{"compound": "Hf₃Ni", "space_group": "Pm3̄n", "method": "DFT (r2SCAN)", "interband ε2 (0.5 eV)": 70, "interband ε2 (0.75 eV)": 63, "interband ε2 (1 eV)": 37, "interband ε2 (1.25 eV)": 30, "interband ε2 (1.5 eV)": 28, "interband ε2 (2 eV)": 30}
{"compound": "Ca3Ga2GeSi", "space_group": "Imm2", "method": "DFT (r2SCAN)", "interband ε2 (0.5 eV)": 5.9, "interband ε2 (0.75 eV)": 5.1, "interband ε2 (1 eV)": 12, "interband ε2 (1.25 eV)": 13, "interband ε2 (1.5 eV)": 7.4, "interband ε2 (2 eV)": 13}
{"compound": "Ba₂Zn₄SnSi₃", "space_group": "P4̄m2", "method": "DFT (r2SCAN)", "interband ε2 (3 eV)": 21, "interband ε2 (5 eV)": 7.0}
{"compound": "Zn₃Al", "space_group": "C2/m", "method": "DFT (r2SCAN)", "interband ε2 (3 eV)": 14, "interband ε2 (5 eV)": 1.6}
{"compound": "Y3NiIr2Al3", "space_group": "P-62m", "method": "DFT (r2SCAN)", "interband ε2 (3 eV)": 16, "interband ε2 (5 eV)": 6.9}
{"compound": "La₃Au₂Sn₄", "space_group": "C2/m", "method": "DFT (r2SCAN)", "interband ε2 (0.5 eV)": 30, "interband ε2 (0.75 eV)": 32, "interband ε2 (1 eV)": 33, "interband ε2 (1.25 eV)": 25, "interband ε2 (1.5 eV)": 20, "interband ε2 (2 eV)": 16}
{"compound": "Ca₃Pd₄Ga₇", "space_group": "C2/m", "method": "DFT (r2SCAN)", "interband ε2 (3 eV)": 8.0, "interband ε2 (5 eV)": 5.3}
{"compound": "Sc₃Ni₂₀B₆", "space_group": "Fm3̄m", "method": "DFT (r2SCAN)", "interband ε2 (0.5 eV)": 82, "interband ε2 (0.75 eV)": 73, "interband ε2 (1 eV)": 40, "interband ε2 (1.25 eV)": 29, "interband ε2 (1.5 eV)": 29, "interband ε2 (2 eV)": 22}